DFT results

- ordered GaP0.8Sb0.2 (Imm2): PET-OMAD-S (machine-learned potential) (remark: without LO-TO splitting) maximum zone-center phonon frequency (no LO-TO splitting) 370 1/cm